the reaction ZrCl4* → ZrCl3* + Cl* on Al-terminated D023-ZrAl3(110) by rev-vdW-DF2 (remark: this method puts whole depositions too far uphill) => ΔE of reaction with adsorbates at infinite separation 0.47 eV
amorphous Al2O3/amorphous InGaZnO4 heterostructure, O atom (bonded to 1 Zn at 1.95 Å, 1 Ga at 1.97 Å and 1 In at 2.21 Å; 2.9 Å from the defect's centre; 5.4 Å into the amorphous InGaZnO4 from the interface) at interstitial O (charge -2; 6.4 Å into the amorphous InGaZnO4 from the interface) in a stack by HSE06 ΔSCF (remark: atoms' shifts narrowly missed their lab check; one small model of the interface; includes a wider rearrangement of the stack) => O 1s BE shift (reference: mean peak position inside the amorphous InGaZnO4, defect absent) -1.06 eV
cluster of 4 Co atoms on the bare RuAl(110) surface, prior to any reaction with the substrate by r²SCAN+rVV10 (remark: this method missed its lab check; a larger cell may hold a lower, longer shape; the program warned about an electronic state; the slab's magnetism may be an artefact) => heaped or upright form energy, taken relative to the flat-lying form 1.46 eV
Si0.5Ge0.5(100), with OH on each dimer's Si and H on its Ge, on alternate sides of the row, surface Si atom (bonded to O and 2 Si, and to F of the adsorbate; 1.5 Å below the adsorbate-free surface's top heavy atom) beside reacted NF3 (split into F2N (on Ge) and F (on Si)), coverage 0.82 per nm² by PBEsol ΔSCF on r²SCAN+rVV10 geometries (remark: one random arrangement of the alloy; other products may be lower) => binding energy Eb of the silicon 2p3/2 level with respect to the vacuum level of the surface without adsorbates (calibrated to one measured line) 105.34 eV, ΔBE(Si 2p3/2) vs. the substrate peak 1.58 eV
InAl3As4 (space group P-43m, no. 215), interstitial Fe atom, alloy with ordered site occupancies by r2SCAN (remark: a lower state may be missing) => unpaired-spin count for q = +2 4, unpaired-spin count for q = +1 3, unpaired-spin count for q = 0 2, m_loc(Fe), q = +2, PAW-sphere projection 3.16 μB, m_loc(Fe), q = +1, PAW-sphere projection 2.70 μB, m_loc(Fe), q = 0, PAW-sphere projection 2.17 μB
monoclinic HfO2 (space group P21/c), Nb on Hf's site next to Sn on Hf's site, charge 0, spin 1/2, about C1 symmetry, nucleus: Nb with 7 O at 1.98 to 2.27 Å, part of the defect and with the most spin by PBEsol on HSE06 geometries (remark: transition-metal guests' couplings missed their lab check; much of the isotropic part may be the PAW potential's error; the PAW potential put a test molecule's isotropic part far off; the orbital term is left out, and may be large) => isotropic HFCC of niobium-93 -126 MHz
non-crystalline In-Zn oxide of metal composition In:Zn = 1:3, O atom (bonded to 4 Zn; 3.33 Å from the defect) at an O vacancy holding one H (charge -1; as H on metal; the missing O was bonded to 3 In and 1 Zn; nearest metals Zn at 1.8 Å, In at 1.9 Å, Zn at 2.0 Å, In at 2.8 Å and In at 3.7 Å) by HSE06 on r²SCAN geometries (remark: such values missed their lab check; a learned potential made the glass; it may ionize in a larger cell; metals trap two of the electrons, and in HSE06 such forms are almost never as stable as charge +1; includes a lasting rearrangement of the glass) => ¹⁷O NMR quadrupolar coupling parameter C_Q -2.11 MHz
diamond cubic Si, interstitial Cr atom paired with a substitutional Ga dopant, charge +1, spin 2, about Cs symmetry, nucleus: Cr with 1 Ga at 2.46 Å and 9 Si at 2.52 to 2.82 Å, part of the defect and with the most spin by DD-PBE0 on HSE06 geometries (remark: transition-metal guests' couplings missed their lab check; the orbital term is left out, and may be large) => isotropic ⁵³Cr hyperfine coupling constant 15.5 MHz, chromium-53 anisotropic hyperfine coupling T (A∥ = a_iso + 2T) -2.76 MHz
4H-SiC (space group P63mc), Sc on Si's site next to vanadium (V, which isn't a vacancy) on Si's site, on the quasi-cubic site of Si and the quasi-cubic site of Si, net spin 1 μB at charge +1 and 0 μB at charge 0, in a metastable form at charge 0 by HSE06 (remark: such energies were too low in their lab check) => photon energy of vertical emission on electron capture at charge +1, if radiative 2.60 eV, vertical photoionization energy for hole emission from charge state +1 0.54 eV
decomposition of N(CH3)2* to CH3NCH2* + H* over silicon-terminated NbSi2(10-12) with preadsorbed carbon (5.9 atoms/nm²), 1.53 nm² surface supercell by RPBE//rev-vdW-DF2 (remark: the layer has a lower arrangement that the search missed; the surface itself rearranges; counts from the reactant's rearranged layer; the top may be too high, as its layer is in a higher form than the reactant's; the search may have missed a lower arrangement of the layer; the layer is metastable; a lower path, on which other bonds change too, may exist; the barrier may be too low, as DFT didn't follow the whole path) => ETS(covered) − ETS(clean), both relative to the gas phase 0.46 eV
bare α-quartz SiO2(0001), closed by siloxane bridges, etch step (*O)2SiF2 + H2O(g) → (*O)SiF2(OH) + *OH (H2O breaking the Si-O back bond; once the site has reacted with 2 HF), surface unit cell of 1.44 nm² by r²SCAN+rVV10 => Bader charge on the reacting Si atom in the transition state 3.38 e, Bader charge on the reacting H atom in the transition state 0.66 e
MgAl2O4 (space group Fd-3m), spinel structure, in shear on (111) along [-1-12], other stresses relaxed by r2SCAN => length of the most stretched Al–O bond at 17.5% shear strain 2.080 angstrom, length of the most stretched Al–O bond at 21% shear strain 2.137 angstrom
substitutional N on an O site near the amorphous HfO2/amorphous SiO2 interface, interface 1, depth 1.3 Å into a-HfO2, 3 hafnium neighbors by HSE06 (remark: one site in one model; a metastable level; this method missed its lab check; includes rebonding) => vertical CTL (0 → -1) referenced to the VBM of a-HfO2 3.34 eV, energy gained by relaxing the defect in charge state -1 from the geometry of charge state 0 1.38 eV, vertical CTL (-1 → 0) referenced to the VBM of a-HfO2 0.58 eV, energy gained by relaxing the defect in charge state 0 from the geometry of charge state -1 1.38 eV, 1D configuration coordinate offset ΔQ, charge states 0/-1 9.3 amu^½ Å
MgZnSe2 (space group P-4m2), K on Zn's site, an ordered alloy by DD-RSH-CAM (remark: a lower state may be missing; this method missed its lab check) => (+2/+1) charge transition level above the VBM 0.31 eV, (+2/+1) charge transition level below the CBM 3.44 eV
α-AlF3(01-12) at its sixfold-coordinated site, reaction Al* + 3 F* + 2 iPrOH(g) → Al vacancy + AlF(OiPr)2(g) + 2 HF(g) at a top Al atom (originally bonded to 6 F), surface unit cell of 1.92 nm² by r²SCAN+rVV10 (remark: this method missed its lab check on which materials etch) => overall energy of reaction per atom etched 6.72 eV
the reactant complex of the gas-phase protolysis ScBr3 + CH3SH → Sc(CH3S)Br2 + HBr, singlet by PBE0-D3(BJ)//ωB97X-D3(BJ) (remark: not checked against measurements) => 298 K enthalpy referenced to the isolated reactants -116.8 kJ/mol